DFT results

An H atom (of a hydroxyl; nearest O at 0.978 and 1.82 Å; its O has Zn at 1.97 Å (which has 5 O), In at 2.14 Å (6 O)) at interstitial H (charge -1; as a hydroxyl; nearest metals Zn at 2.5 Å, In at 2.7 Å, In at 2.9 Å, Zn at 3.0 Å and In at 3.4 Å) in amorphous InGaZnO4 of low density (5.24 g/cm³) was studied in DFT (r2SCAN) (remark: such values missed their lab check, which had only other elements; a learned potential made the glass; the structure isn't a minimum in HSE06; it may ionize in a larger cell; metals trap two of the electrons, and in HSE06 such forms are almost never as stable as charge +1), where its ²H C_Q equals 0.252 MHz and its quadrupolar asymmetry parameter ηQ equals 0.08.